Y2ScRh3Ni3In3 (Imm2) (+0.5% isotropic strain within the (010) plane) was studied in hybrid DFT (HSE06), where its calculated band gap equals 0.00 eV.
Within DFT (r2SCAN), Cs2KAuF6 (Fm-3m) (lattice parameters set to Cs2KCuF6 values) (remark: doubtful: the cells may be in different spin or electronic states, so their differences needn't come from the stated change; without LO-TO splitting) is found to have a top optical phonon of 529 cm-1.